Within r²SCAN on HSE06 geometries, manganese at a substitutional site in Si-I (charge -1, spin 2, about Cs symmetry, nucleus: Si with 4 Si at 2.33 to 2.36 Å, 3.87 Å from the atom with the most spin, mean of 2 alike) (remark: may be spin-contaminated) is found to have a site spin magnetisation (Voronoi-cell integration) of 0.014 electrons.
Within LAK on r²SCAN geometries, an In atom (bonded to 6 O; 3.63 Å from the defect) at interstitial H (charge +1; as a hydroxyl; nearest metals In at 2.6 Å, In at 2.6 Å, In at 2.7 Å, In at 3.2 Å and In at 3.5 Å) in amorphous In-Ga-Zn oxide (In:Ga:Zn = 4:1:1) (remark: such values missed their lab check, which had only other elements; a learned potential made the glass; the structure isn't a minimum in HSE06) is found to have an indium-115 quadrupolar coupling C_Q of 160 MHz.
Within r²SCAN-D4/SMD//B3LYP-D4, the hydrolytic cleavage in water of the germanium–hydrogen bond of germanium modeled as a GeH(GeH3)2–H cluster (neat H₂O, direct path not via an adduct, 2 added explicit H₂O) (remark: this method missed its lab check; ωB97M-V's barriers for Ge and SiGe are far above those from measured etch rates) is found to have an activation free energy at 25 °C (largest rise from the reactants or any earlier minimum) of 203.9 kJ/mol and a base-10 logarithm of the per-bond Eyring rate (s⁻¹) in neat water at 25 °C of -22.9.
the reaction cyclo[BBB]* → BBB* on Ru(0001) was studied in harmonic transition-state theory on r²SCAN+rVV10//rev-vdW-DF2 (remark: the same calculation in rev-vdW-DF2 missed its lab check on barriers), where its 200 °C forward rate constant, log10(k/s⁻¹) equals 11.6, its 300 °C forward rate constant, log10(k/s⁻¹) equals 11.8, its 400 °C forward rate constant, log10(k/s⁻¹) equals 12.0 and its log10 of the reverse rate constant in s⁻¹ at 300 °C equals 3.9.